Computed values

## GdOs$_{2}$Al$_{2}$B (space group P4/mmm)
r2SCAN meta-GGA results
avg. Bader vol. (Gd): 17.7 Å3
avg. Bader vol. (Os): 24.3 Å3
avg. Bader vol. (Al): 10.9 Å3
avg. Bader vol. (B): 8.4 Å3